Computed values

Q: What does r2SCAN meta-GGA give for a Cu_Si center in alpha-quartz silicon dioxide (P3₂21, trigonal) (M_tot = 2 μ_B at q = -1, M_tot = 1 μ_B at q = -2) (remark: from an extrapolated curve; such barriers missed their lab check, and real ones can be far lower)?
A: The classical barrier for electron capture at charge state -1 (configuration-coordinate diagram) is 0.66 eV.

Task: estimate the r2SCAN meta-GGA result for the (F_O–V_O) defect complex in m-hafnium dioxide (on O bonded to 4 Hf at 2.20 Å on average and O bonded to 3 Hf at 2.08 Å on average, magnetization 0 μB per cell at charge -1 and 1 μB per cell at charge -2) (remark: a lower electronic state was found; one charge would lose its carrier to a band; such barriers missed their lab check, and real ones can be far lower).
Answer: classical barrier for electron capture at charge state -1 (configuration-coordinate diagram) 0.23 eV

Task: estimate the DD-r²SCAN result for Se on Si's site next to Se on Si's site in diamond cubic Si (Fd-3m) (net spin 1 μB at charge +1 and 0 μB at charge 0) (remark: from an extrapolated curve; such barriers missed their lab check, and real ones can be far lower).
Answer: classical barrier for electron capture at charge state +1 (configuration-coordinate diagram) 0.79 eV

Task: estimate the HISS result for the (Ca_Ga–V_N) defect complex in wurtzite gallium(III) nitride (M_tot = 1 μ_B at q = +1, M_tot = 0 μ_B at q = 0) (remark: from an extrapolated curve; such barriers missed their lab check, and real ones can be far lower).
Answer: classical thermal barrier for hole capture from the 1D configuration-coordinate model, starting charge state 0 0.04 eV

Q: What does DD-r²SCAN give for interstitial Pt in β-Si3N4 (P63/m) (net spin 0 μB at charge +2 and 1 μB at charge +1) (remark: the spin is unsure; a lower electronic state was found; such barriers missed their lab check, and real ones can be far lower)?
A: The classical thermal barrier for hole capture from the 1D configuration-coordinate model, starting charge state +1 is 0.02 eV and the Marcus barrier height for hole trapping at the defect with charge +1 is 0.01 eV.

Q: What does HISS give for a Cd_Si center in 4H-carborundum (Si_h site, net magnetic moment 1 μB when the charge is -1 and 0 μB when it is -2) (remark: from an extrapolated curve; such barriers missed their lab check, and real ones can be far lower)?
A: The classical thermal barrier for hole capture from the 1D configuration-coordinate model, starting charge state -2 is 1.36 eV.